Calculated properties

Within DFT-PBEsol, triclinic MgGa$_2$SSe$_3$ in P1 (+2% uniaxial strain along [001]) is found to have a strain energy per atom of 1.499 meV/atom and a uniaxial stress (+ tensile, − compressive) of 1.041 GPa.

Within PET-OMat-S (machine-learned potential), monoclinic Mg$_2$HgZnS$_4$ in Cm (-1.5% biaxial strain in the (010) plane) is found to have a strain energy per atom of 3.170 meV/atom and a ⟨σ$_∥$⟩ (tension positive) of -1.431 GPa.

Within r²SCAN+D3(BJ), hexagonal LuHI$_2$ in P6$_3$/mmc (+1.6% uniaxial strain along [11-20], other dimensions held) is found to have a strain energy per atom of 1.513 meV/atom and a uniaxial stress (+ tensile, − compressive) of 1.359 GPa.

orthorhombic Co$_6$Sn$_5$Al in Cmmm (+3.6% biaxial strain in the (010) plane, other dimensions held) was studied in MACE-MPA-0 (machine-learned potential), where its strain energy per atom equals 24.76 meV/atom and its ⟨σ$_∥$⟩ (tension positive) equals 6.181 GPa.

Within DFT-PBEsol, tetragonal SrAg$_2$AuGa$_4$ in I4/mmm (+2.4% uniaxial strain along [001]) (remark: doubtful) is found to have a strain energy per atom of 1.441 meV/atom.

Within MACE-MPA-0 (machine-learned potential), hexagonal CsHgNO$_3$Cl$_2$ in P6$_3$/mmc (+1% biaxial strain in the (10-10) plane) is found to have a strain energy per atom of -2.152 meV/atom and a ⟨σ$_∥$⟩ (tension positive) of 0.265 GPa.

Ba5Ga5Sn in P-6m2 (-1.2% biaxial strain in the (0001) plane) was studied in PET-OMat-S (machine-learned potential), where its strain energy per atom equals 1.554 meV/atom and its ⟨σ$_∥$⟩ (tension positive) equals -0.674 GPa.

Within DFT-r2SCAN, monoclinic Li$_2$AgAsSeS$_3$ in Cm (+2.4% biaxial strain in the (100) plane) is found to have a strain energy per atom of 5.107 meV/atom and a ⟨σ$_∥$⟩ (tension positive) of 1.611 GPa.

tetragonal UBiTe in P4/nmm (+3% biaxial strain in the (001) plane) was studied in PET-OMat-S (machine-learned potential), where its strain energy per atom equals 18.44 meV/atom and its ⟨σ$_∥$⟩ (tension positive) equals 3.125 GPa.

orthorhombic HfZr$_2$TiO$_8$ in C222 (-1.5% biaxial strain in the (010) plane) was studied in DFT-PBEsol, where its strain energy per atom equals 5.185 meV/atom and its ⟨σ$_∥$⟩ (tension positive) equals -3.968 GPa.

monoclinic BaCaN$_4$ in C2 (+4.5% shear strain between [001] and [010]) was studied in PET-MAD-S 1.6 (machine-learned potential), where its strain energy per atom equals 3.454 meV/atom and its shearing stress (τ) equals 1.542 GPa.

Within PET-OMAD-S (machine-learned potential), scheelite-type NaO$_4$I in I4$_1$/a (-0.5% biaxial strain in the (001) plane) is found to have a strain energy per atom of 0.127 meV/atom and a ⟨σ$_∥$⟩ (tension positive) of -0.289 GPa.

Within DFT-PBEsol, wolframite-type MgWO4 in P2/c (+0.75% uniaxial strain along [100]) is found to have a strain energy per atom of 0.242 meV/atom and a uniaxial stress (+ tensile, − compressive) of 1.161 GPa.

orthorhombic MoRu$_2$Al$_6$ in Fmmm (-0.5% biaxial strain in the (001) plane) was studied in SevenNet-l3i5 (machine-learned potential), where its strain energy per atom equals 0.517 meV/atom and its ⟨σ$_∥$⟩ (tension positive) equals -1.111 GPa.

orthorhombic HRhS$_2$ in Pmn2$_1$ (-0.8% biaxial strain in the (010) plane) was studied in rev-vdW-DF2, where its strain energy per atom equals 1.127 meV/atom and its ⟨σ$_∥$⟩ (tension positive) equals -1.410 GPa.

Within DFT-r2SCAN, monoclinic Zr$_2$N$_2$O in C2/m (+2% biaxial strain in the (100) plane) (remark: doubtful) is found to have a strain energy per atom of 10.08 meV/atom.

Within SevenNet-0 (machine-learned potential), Pb7STe6 in C2/m (+1% biaxial strain in the (001) plane, other dimensions held) is found to have a strain energy per atom of 1.954 meV/atom and a ⟨σ$_∥$⟩ (tension positive) of 0.895 GPa.

Within DFT-r2SCAN, tetragonal PbSn$_2$Mg$_2$Te$_5$ in I4mm (+1% uniaxial strain along [110]) is found to have a strain energy per atom of 0.951 meV/atom and a uniaxial stress (+ tensile, − compressive) of 0.985 GPa.

trigonal HfSn$_3$S$_6$Se$_2$ in P3m1 (+3% biaxial strain in the (10-10) plane, other dimensions held) was studied in rev-vdW-DF2, where its strain energy per atom equals 9.907 meV/atom and its ⟨σ$_∥$⟩ (tension positive) equals 2.171 GPa.

Within DFT-r2SCAN, tetragonal Ta$_4$CrW$_3$N$_4$ in I4mm (-1.5% biaxial strain in the (001) plane) (remark: doubtful) is found to have a strain energy per atom of 11.15 meV/atom.

Within DFT-PBEsol, ScInPbCl6 in P312 (+1.5% uniaxial strain along [0001], other dimensions held) is found to have a strain energy per atom of 0.201 meV/atom and a uniaxial stress (+ tensile, − compressive) of 0.205 GPa.

rhombohedral Zn$_2$Ga$_3$AlO$_8$ in R$\bar{3}$m (+3.6% shear strain between [1-100] and [0001]) was studied in DFT-r2SCAN, where its strain energy per atom equals 3.551 meV/atom and its shearing stress (τ) equals 3.033 GPa.

tetragonal Hg$_5$SeTe$_4$ in I$\bar{4}$m2 (+1.8% shear strain between [001] and [110]) was studied in DFT-r2SCAN, where its strain energy per atom equals 0.667 meV/atom and its shearing stress (τ) equals 0.349 GPa.

Within PET-OMat-S (machine-learned potential), cubic Fe$_7$InN$_2$ in Fm$\bar{3}$m (+1.5% biaxial strain in the (001) plane) is found to have a strain energy per atom of 4.572 meV/atom and a ⟨σ$_∥$⟩ (tension positive) of 4.122 GPa.